According to LDA, a (110) film of Ta2WCu (thickness ~9 Å, Pt replacing the outermost Cu atoms) has a density of states within about 0.2 eV of the Fermi energy of 0.779 states/eV per atom.
At the HSE06 level, Te substituting for S (5-fold site) in MnSbS2Cl (space group Pnma) (1 in 16) (remark: not the ground state) shows a theoretical width of the largest electronic gap close to EF of 1.982 eV, a theoretical energy separation between the highest filled and lowest empty states of 1.982 eV, a net magnetic moment of the simulation cell (spin only) of 40 Bohr magnetons and a maximum local spin moment of 4.574 Bohr magnetons.
According to r2SCAN, the point defect Nb_V in BaHfV2O8 (space group P-3m1, No. 164) (1/6 substitution) has a theoretical width of the largest electronic gap close to EF of 3.640 eV and a theoretical energy separation between the highest filled and lowest empty states of 3.640 eV.
At the r2SCAN level, the neutral point defect Vac_Cd (site 2 of 8) in Cd8SSeTe6 (space group Cm, No. 8) (32-atom supercell, elemental reference states) shows an E_form of 3.2 eV.
At the r2SCAN+SOC level, the neutral point defect Ca_i in SrCa2Zn2Si2 (space group R-3m, No. 166) (28-site supercell) shows a density of states within about 0.4 eV of the Fermi energy of 0.399 states/eV per atom.
According to r2SCAN, Ga6N2As3Sb (space group Pmm2) has a crystallographic density Dx of 5.750 g/cc, a mean NN distance of 2.192 Å, a unit-cell parameter a of 3.763 Å, a unit-cell edge length b of 11.51 Å, a c lattice constant of 5.286 Å and an average distance from N to its 4 nearest neighbors of 2.059 Å.
According to mBEEF, La2Pd3PtAgGa3 (space group Cm, No. 8) (remark: doubtful: it includes the strain energy of another functional's geometry) has a mixing energy relative to La2Pd4AgGa3 and La2Pt4AgGa3 in the P-4m2 structure of -4.664 meV atom⁻¹.
According to PBEsol, Mn4Co3Ni (space group P4/mmm, No. 123) has a lowest zone-center optical phonon frequency (negative if imaginary) of 111.9 cm⁻¹.
At the r2SCAN level, the neutral point defect Vac_Au (next to 1 Au, 1 Cu and 6 Sn) in AuCuInSn3 (space group P3m1, No. 156) (36-atom supercell, elemental reference states) shows an E_form of 0.6 eV.
According to r2SCAN, the point defect Ga_Hg in Cd3HgS3Se (space group R3m, No. 160) (1/4 substitution) has an energy of substitution of -0.5 eV.
At the HSE06 level, cesium dichlorobromide (space group P63/mmc, No. 194) shows a theoretical energy band gap of 4.0 eV.
At the PBEsol level, Ta5Mo(100) (space group C2/m, No. 12) (14.7 Å slab) shows a workfunction of 3.9 eV.
At the vdW-DF-C09 level, In5AlAs2P4 (space group P1, No. 1) (remark: doubtful: it includes the strain energy of another functional's geometry) shows a mixing energy relative to In5AlAs6 and In5AlP6 in the R3 structure of 2.526 meV atom⁻¹.
At the vdW-DF-C09 level, Ir4CuAl5(101) (space group P4/mmm, No. 123) (8.8 Å slab) (remark: doubtful: it includes the strain energy of another functional's geometry) shows a specific surface energy of 3.3 J/m^2.
According to PBEsol, the neutral point defect Vac_Zr in ZrTaNb2 (space group P4/mmm, No. 123) (32-site supercell) has a density of states within about 0.4 eV of the Fermi energy of 1.353 states/eV per atom.
According to PBEsol, MnPt2Al(110) (space group P4/mmm, No. 123) (16.1 Å slab) (remark: not the ground state) has a specific surface energy of 1.8 J/m^2.